Calculated properties

formula	space group	case	functional	remark	result
CuAu(110) surface	P4/mmm	L10 structure, 17.1 Å slab, with a stepped cut in a cell of 2.84 × 7.18 Å, for the Cu atom 2.45 Å below the outermost atom	r2SCAN	-	q<sub>Bader</sub> 0.34 e; shortest copper-gold distance 2.653 Å
BeTe(111) surface	F-43m	step-cut slab, t = 19.6 Å, 2D cell parameters 8.01 Å, 8.01 Å and 60°, on one side, Te at 0.62 Å inward of the atom nearest the vacuum	r2SCAN	may depend on the slab's thickness	q<sub>Bader</sub> -1.51 e; shortest tellurium-beryllium distance 2.387 Å